Calculations on the reaction Ge-O-H* + SiH(NMe2)3 → Ge-O-SiH(NMe2)2* + HNMe2 (next cycle's ligand exchange; following O-H* + GeCl4 → O-GeCl3* + HCl and then O-GeCl3* + H2O → O-GeCl2(OH)* + HCl and then O-GeCl2(OH)* + H2O → O-GeCl(OH)2* + HCl and then O-GeCl(OH)2* + H2O → O-Ge(OH)3* + HCl; the grafted Ge is bonded to one O of the surface) on (101)-oriented alpha-cristobalite SiO2 with a silanol number of 4.9 OH/nm2 (all single silanols) (1.63 nm² cell) with HSE06-D3(BJ)//r2SCAN+rVV10 (remark: r2SCAN+rVV10 missed its lab check on barriers; a higher saddle may lie on the way; a lower path may exist) yield a transition-state energy above the adsorbed reactants of 0.76 eV, a ΔE_TS (vs. separated reactants) of -0.43 eV, a reverse energy barrier from the product state before desorption of 1.14 eV and an overall energy barrier including desorption (largest rise from any state to a subsequent one) of 0.76 eV.